Calculated properties

MgHf4Zr5 (P4/mmm), neutral Hf vacancy (site 2 of 2), 40-atom cell, from the pure elements; MACE-MPA-0 (machine-learned potential); defect formation enthalpy ΔH_f: 2.18 eV
Ba8Ir4Cu3Au (R3m); PET-OMat-S (machine-learned potential); E_f: -0.16 eV atom⁻¹